r²SCAN predicts that orthorhombic tantalum niobium boride Ta2NbB4 (Immm, orthorhombic) has an abs. cross section per particle volume (small sphere in water, 400–700 nm) of 14 μm²/μm³ and an abs. cross section per particle volume (small sphere in water, 700–1350 nm) of 5.2 μm²/μm³.

r²SCAN predicts that trigonal intermetallic Sr6Rh2Pt (P-31m, trigonal) has an abs. cross section per particle volume (small sphere in water, 400–700 nm) of 32 μm²/μm³ and an abs. cross section per particle volume (small sphere in water, 700–1350 nm) of 8.4 μm²/μm³.

r²SCAN predicts that hexagonal tantalum vanadium boride TaV2B6 (P6/mmm, hexagonal) has an abs. cross section per particle volume (small sphere in water, 400–700 nm) of 19 μm²/μm³ and an abs. cross section per particle volume (small sphere in water, 700–1350 nm) of 4.3 μm²/μm³.

r²SCAN predicts that hexagonal strontium zinc silicide SrZnSi (P6_3/mmc, hexagonal) has an abs. cross section per particle volume (small sphere in water, 400–700 nm) of 15 μm²/μm³ and an abs. cross section per particle volume (small sphere in water, 700–1350 nm) of 3.3 μm²/μm³.

r²SCAN gives Sr2Ga5Ge3 (P-4m2) an abs. cross section per particle volume (small sphere in water, 400–700 nm) of 10 μm²/μm³ and an abs. cross section per particle volume (small sphere in water, 700–1350 nm) of 3.3 μm²/μm³.

r²SCAN gives ScZrFe2 (Fm-3m) an abs. cross section per particle volume (small sphere in water, 400–700 nm) of 14 μm²/μm³ and an abs. cross section per particle volume (small sphere in water, 700–1350 nm) of 3.8 μm²/μm³.

r²SCAN+rVV10 gives La4SnSeS2 (P2/m) an abs. cross section per particle volume (small sphere in water, 400–700 nm) of 21 μm²/μm³ and an abs. cross section per particle volume (small sphere in water, 700–1350 nm) of 13 μm²/μm³.

r²SCAN gives rhombohedral intermetallic V8W3Al (R3m, rhombohedral) an abs. cross section per particle volume (small sphere in water, 400–700 nm) of 9.5 μm²/μm³ and an abs. cross section per particle volume (small sphere in water, 700–1350 nm) of 3.5 μm²/μm³.

r²SCAN gives tetragonal intermetallic Hf5Co2Au (I4/mcm, tetragonal) an abs. cross section per particle volume (small sphere in water, 400–700 nm) of 14 μm²/μm³ and an abs. cross section per particle volume (small sphere in water, 700–1350 nm) of 4.7 μm²/μm³.

r²SCAN gives LaY3Pd4 (Pm) an abs. cross section per particle volume (small sphere in water, 400–700 nm) of 21 μm²/μm³ and an abs. cross section per particle volume (small sphere in water, 700–1350 nm) of 6.7 μm²/μm³.

r²SCAN gives BaIn4 (I4/mmm) an abs. cross section per particle volume (small sphere in water, 400–700 nm) of 12 μm²/μm³ and an abs. cross section per particle volume (small sphere in water, 700–1350 nm) of 4.9 μm²/μm³.

r²SCAN predicts that YHfCu4 (P4/mmm) has an abs. cross section per particle volume (small sphere in water, 400–700 nm) of 14 μm²/μm³ and an abs. cross section per particle volume (small sphere in water, 700–1350 nm) of 5.7 μm²/μm³.

r²SCAN predicts that monoclinic intermetallic Zr2IrPd (P2_1/m, monoclinic) has an abs. cross section per particle volume (small sphere in water, 400–700 nm) of 13 μm²/μm³ and an abs. cross section per particle volume (small sphere in water, 700–1350 nm) of 5.3 μm²/μm³.

r²SCAN predicts that tetragonal intermetallic Ti4MoCo3 (P4/mmm, tetragonal) has an abs. cross section per particle volume (small sphere in water, 400–700 nm) of 9.5 μm²/μm³ and an abs. cross section per particle volume (small sphere in water, 700–1350 nm) of 4.8 μm²/μm³.

r²SCAN gives hexagonal intermetallic ZrRhAl (P-62m, hexagonal) an abs. cross section per particle volume (small sphere in water, 400–700 nm) of 12 μm²/μm³ and an abs. cross section per particle volume (small sphere in water, 700–1350 nm) of 5.0 μm²/μm³.

r²SCAN predicts that Mg3AgZn (Cmcm) has an abs. cross section per particle volume (small sphere in water, 400–700 nm) of 7.6 μm²/μm³ and an abs. cross section per particle volume (small sphere in water, 700–1350 nm) of 2.0 μm²/μm³.

r²SCAN gives tetragonal ruthenium aluminum boride Ru2AlB2 (I4/mmm, tetragonal) an abs. cross section per particle volume (small sphere in water, 400–700 nm) of 8.9 μm²/μm³ and an abs. cross section per particle volume (small sphere in water, 700–1350 nm) of 12 μm²/μm³.

r²SCAN gives tetragonal intermetallic Ti5NiIr4 (P4/mmm, tetragonal) an abs. cross section per particle volume (small sphere in water, 400–700 nm) of 8.6 μm²/μm³ and an abs. cross section per particle volume (small sphere in water, 700–1350 nm) of 5.7 μm²/μm³.

r²SCAN predicts that orthorhombic intermetallic Ca6Ga5Al (Cmmm, orthorhombic) has an abs. cross section per particle volume (small sphere in water, 400–700 nm) of 23 μm²/μm³ and an abs. cross section per particle volume (small sphere in water, 700–1350 nm) of 6.0 μm²/μm³.

r²SCAN predicts that Mg5ZnIn4 (P4/mmm) has an abs. cross section per particle volume (small sphere in water, 400–700 nm) of 5.9 μm²/μm³ and an abs. cross section per particle volume (small sphere in water, 700–1350 nm) of 2.3 μm²/μm³.

r²SCAN gives Ba3Ta2N5F2 (I4/mmm) an abs. cross section per particle volume (small sphere in water, 400–700 nm) of 6.9 μm²/μm³ and an abs. cross section per particle volume (small sphere in water, 700–1350 nm) of 2.3 μm²/μm³.

r²SCAN predicts that tetragonal dysprosium cobalt indium germanide Dy7Co4InGe12 (P4/m, tetragonal) has an abs. cross section per particle volume (small sphere in water, 400–700 nm) of 12 μm²/μm³ and an abs. cross section per particle volume (small sphere in water, 700–1350 nm) of 4.7 μm²/μm³.

r²SCAN predicts that monoclinic intermetallic Au2AlSn (P2_1/m, monoclinic) has an abs. cross section per particle volume (small sphere in water, 400–700 nm) of 10 μm²/μm³ and an abs. cross section per particle volume (small sphere in water, 700–1350 nm) of 2.5 μm²/μm³.

r²SCAN gives monoclinic intermetallic LaPt2Al3 (C2/m, monoclinic) an abs. cross section per particle volume (small sphere in water, 400–700 nm) of 23 μm²/μm³ and an abs. cross section per particle volume (small sphere in water, 700–1350 nm) of 4.9 μm²/μm³.

r²SCAN gives orthorhombic intermetallic Ba2Mg5Ag4 (Fmmm, orthorhombic) an abs. cross section per particle volume (small sphere in water, 400–700 nm) of 27 μm²/μm³ and an abs. cross section per particle volume (small sphere in water, 700–1350 nm) of 4.3 μm²/μm³.

r²SCAN predicts that hexagonal intermetallic SrIr2Zn3 (P6/mmm, hexagonal) has an abs. cross section per particle volume (small sphere in water, 400–700 nm) of 24 μm²/μm³ and an abs. cross section per particle volume (small sphere in water, 700–1350 nm) of 3.4 μm²/μm³.

r²SCAN predicts that hexagonal intermetallic TiGa6 (P6_3/mmc, hexagonal) has an abs. cross section per particle volume (small sphere in water, 400–700 nm) of 9.8 μm²/μm³ and an abs. cross section per particle volume (small sphere in water, 700–1350 nm) of 4.1 μm²/μm³.

r²SCAN predicts that La2Cu2Ag3 (C2/m) has an abs. cross section per particle volume (small sphere in water, 400–700 nm) of 22 μm²/μm³ and an abs. cross section per particle volume (small sphere in water, 700–1350 nm) of 5.4 μm²/μm³.

r²SCAN gives La2Pd3CuZn4 (P-4m2) an abs. cross section per particle volume (small sphere in water, 400–700 nm) of 25 μm²/μm³ and an abs. cross section per particle volume (small sphere in water, 700–1350 nm) of 4.7 μm²/μm³.

r²SCAN predicts that Sc4RhPd2 (R-3m) has an abs. cross section per particle volume (small sphere in water, 400–700 nm) of 23 μm²/μm³ and an abs. cross section per particle volume (small sphere in water, 700–1350 nm) of 6.6 μm²/μm³.

r²SCAN gives orthorhombic intermetallic Hf2Ru3Ir3 (Pmmm, orthorhombic) an abs. cross section per particle volume (small sphere in water, 400–700 nm) of 15 μm²/μm³ and an abs. cross section per particle volume (small sphere in water, 700–1350 nm) of 3.4 μm²/μm³.

r²SCAN+rVV10 gives orthorhombic lanthanum tin phosphide La5Sn2P2 (Cmce, orthorhombic) an abs. cross section per particle volume (small sphere in water, 400–700 nm) of 15 μm²/μm³ and an abs. cross section per particle volume (small sphere in water, 700–1350 nm) of 8.0 μm²/μm³.